Computed values

Crystal, Symmetry, Case, Theory, Remark, Result
SrCaAgMg, P-1, "(2,2) superlattice", HSE, -, volume 33.6 Å³/atom
HfVFeNi, P4mm, -, PET-OMat-S (machine-learned potential), -, volume 13.8 Å³/atom
CuAl2-type Ta2Ni, I4/mcm, -, r²SCAN, -, ΔHf -0.24 eV atom⁻¹
CaCuBi, F-43m, -, r²SCAN, -, mean density of states in a window of roughly ±0.4 eV centred on EF 0.067 states/eV per atom
SrEu2Bi2, P-3m1, -, PET-OMat-S (machine-learned potential), -, bulk modulus K 29 GPa
Sr4NiCo3, Pmm2, -, BEEF-vdW, doubtful: it includes the strain energy of another functional's geometry, ΔHf 0.20 eV atom⁻¹
RhSnPb, Cmce, 1 + 1 superlattice, GGA-PBEsol, -, ΔHf -0.25 eV atom⁻¹
RbCsKCu3P2, R-3m, "(2,2) superlattice", GGA-PBEsol, -, bulk modulus K 26 GPa
ordered RhSn0.5Si0.5S, P2_1, "(2,2) superlattice", MACE-MPA-0 (machine-learned potential), -, bulk modulus K 117 GPa
UBiTe, P4/nmm, -, GGA-PBEsol, -, ΔHf -0.31 eV atom⁻¹
CrSCl, -, "atomically thin sheet, bilayer, one layer rotated by 180°, Cl directly above Cr", LDA, -, magnetic moment per atom 1.00 μ_B/atom
NbAs, I4_1md, -, HSE, -, Voigt–Reuss–Hill shear modulus 98.06 GPa; isotropic Young's modulus in the Voigt–Reuss–Hill (VRH) scheme 249.4 GPa; elastic tensor component C11 305.4 GPa; elastic tensor component C12 153.5 GPa; elastic tensor component C13 123.7 GPa; elastic tensor component C33 245.4 GPa
TiNbPt2Si2, Pmc2_1, "(1,1) superlattice", r²SCAN, "doubtful: the average over energy may be far from the value at the Fermi level itself, and can even change the other way", mean density of states in a window of roughly ±0.4 eV centred on EF 0.507 states/eV per atom
NbNiPt, Pmmn, 2 + 2 superlattice, SevenNet-0 (machine-learned potential), -, ΔHf -0.46 eV atom⁻¹
AgCu, Cmmm, -, GGA-PBEsol, -, ΔHf 0.07 eV atom⁻¹
Al2SeSBrCl, Pm, "(2,2) superlattice", TPSS, doubtful: it includes the strain energy of another functional's geometry, ΔHf -1.16 eV atom⁻¹
Ti2Fe4AlGa, Pmma, 2 + 2 superlattice, PET-OMat-S (machine-learned potential), -, volume 12.5 Å³/atom
MnRh5, Cmmm, -, GGA-PBEsol, -, a-axis lattice constant 3.768 angstrom; lattice parameter b 11.28 angstrom; c lattice constant 3.770 angstrom; ρ 11.81 g/cm^3; average distance from each atom to its closest neighbor 2.644 angstrom; average distance from Rh to its 12 nearest neighbors 2.665 angstrom
Ni2Sn3, P-3m1, -, WC, -, mean density of states in a window of roughly ±0.4 eV centred on EF 0.553 states/eV per atom
PdCuSe4, P2/m, -, HSE, -, ΔHf -0.17 eV atom⁻¹
BaAu2AlGa, P2_1/m, "(2,2) superlattice", MACE-MPA-0 (machine-learned potential), -, volume 23.5 Å³/atom
ordered NbCo2Al0.5Ga0.5, P4/nmm, "(2,2) superlattice", MACE-MPA-0 (machine-learned potential), -, ΔHf -0.36 eV atom⁻¹
Fe2Ni5Pd5, Pmmm, "(1,1) superlattice", EAM (force field), -, volume 12.9 Å³/atom
zinc-blende SiGe, F-43m, -, r²SCAN, -, bulk modulus K 85 GPa